Mo5Ag2 (space group I4/mmm), Zn substituting for Ag, 10% Zn by DFT-r2SCAN (remark: doubtful: the cells may differ in a second way, such as a distortion that only some of them made, so their differences needn't come from the stated change) => density of states N(E) averaged over approximately EF ± 0.4 eV 0.714 states/eV per atom
Mg4Ag5Zn, (110) film, about 9 Å thick, with In for the outermost Mg by MVS (remark: doubtful) => density of states N(E) averaged over approximately EF ± 0.2 eV 0.321 states/eV per atom
Rb8Na4BiAs3 (space group Imm2) by MACE-MPA-0 (machine-learned potential) => enthalpy of formation -0.3 eV per atom
Sr2CuF6 (space group Cmce) by DFT-PBEsol => maximum site-projected spin moment 0.707 μ_B
Hf3ZrSSe7 (space group P3m1), Se-site Sb (site 7 of 7), 1 in 21 by r²SCAN+D3(BJ) => substitution energy E_sub 3.0 eV
PbSnTe2 (space group R3m) by DFT-r2SCAN => lattice parameter along the a axis 4.453 Å, lattice parameter c 24.68 Å
Ba2SrMg3O6 (space group C2) by DFT-PBEsol => static dielectric constant 13
MoIrO6 (space group P4/mnc) by DFT-HSE06 => density of states N(E) averaged over approximately EF ± 0.4 eV 0.351 states/eV per atom
Ru4FeAl5 (space group P4/mmm), neutral Ru antisite on the Al site (site 1 of 3), 40-atom cell by r²SCAN+rVV10 => density of states N(E) averaged over approximately EF ± 0.4 eV 0.550 states/eV per atom, near-EF spin polarization -17.73 %, net spin magnetisation per cell 12.28 μ_B, maximum site-projected spin moment 2.399 μ_B
delafossite PdCoO2, Pd-site Ca, 1 in 7 by DFT-r2SCAN => density of states N(E) averaged over approximately EF ± 0.4 eV 0.188 states/eV per atom
GeSi2 (space group I41/amd), (001) surface, 12.4 Å film, hydrogen-capped by DFT-PBEsol => EA 4.0 eV
Ca6RhPt (space group P-31c), neutral Pt vacancy, 32-atom cell by DFT-HSE06 => density of states N(E) averaged over approximately EF ± 0.4 eV 0.497 states/eV per atom